First-principles data

RPBE//r2SCAN+rVV10 run on F-terminated β-Ga2O3(010) (11.6 F/nm²), reaction Ga(OCH3)2* + F* + Si(CH3)3(OCH3)(g) → Ga(OCH3)3* + SiF(CH3)3(g) at a top Ga atom (originally bonded to 3 F and 2 O), 1.37 nm² supercell (remark: not checked against measurements; a state may be metastable; the surface is metastable, as it has a lower form) finished: reaction energy of the ligand's uptake = 0.04 eV
r2SCAN+rVV10 run on SnF4 (001) surface, reaction Sn(hfac)3* + F* + Hhfac(g) → Sn(hfac)4* + HF(g) at a top Sn atom (originally bonded to 6 F), 1.65 nm² supercell (remark: not checked against measurements; a state may be metastable; crowded by its periodic images) finished: reaction energy of the ligand's uptake = 1.03 eV
r2SCAN+rVV10 run on HfF4 (100) surface, reaction Hf(CF3COO)* + F* + CF3COOH(g) → Hf(CF3COO)2* + HF(g) at a top Hf atom (originally bonded to 6 F), 1.52 nm² supercell (remark: not checked against measurements) finished: reaction energy of the ligand's uptake = -0.54 eV
HSE06-D3(BJ)//r2SCAN+rVV10 run on amorphous HfO2 with 6.7 F per nm², reaction Hf* + F* + C2H6(g) → Hf(C2H5)* + HF(g) at a top Hf atom (originally bonded to 5 F and 1 O), 1.19 nm² cell (remark: not checked against measurements; one patch of a glass that a learned potential made; the surface is metastable, as it has a lower form) finished: reaction energy of the ligand's uptake = 2.20 eV
RPBE//r2SCAN+rVV10 run on β-ZrF4(100) with one added ZrF4 unit, reaction ZrCl3* + F* + HCl(g) → ZrCl4* + HF(g) at the added Zr atom (originally bonded to 6 F), 1.54 nm² cell (remark: not checked against measurements; a state may be metastable) finished: reaction energy of the ligand's uptake = -0.04 eV
ωB97M-V//r2SCAN+rVV10 run on fluorinated α-Al2O3(0001) with 15.3×10¹⁴ F/cm², reaction Al(acac)* + F* + Hacac(g) → Al(acac)2* + HF(g) at a top Al atom (originally bonded to 3 O and 3 F), 1.37 nm² supercell (remark: not checked against measurements; a state may be metastable) finished: reaction energy of the ligand's uptake = 0.04 eV
HSE06-D3(BJ)//r2SCAN+rVV10 run on low-cristobalite SiO2(101) with 4.9 F per nm², reaction Si* + F* + Si(CH3)3(OCH3)(g) → Si(OCH3)* + SiF(CH3)3(g) at a top Si atom (originally bonded to 3 O and 1 F), 1.63 nm² supercell (remark: not checked against measurements) finished: reaction energy of the ligand's uptake = -0.29 eV
HSE06-D3(BJ)//r2SCAN+rVV10 run on α-AlF3(11-20) slab, reaction AlH2* + F* + SiH4(g) → AlH3* + SiH3F(g) at a top Al atom (originally bonded to 5 F), 1.39 nm² supercell (remark: not checked against measurements; a state may be metastable) finished: reaction energy of the ligand's uptake = 1.06 eV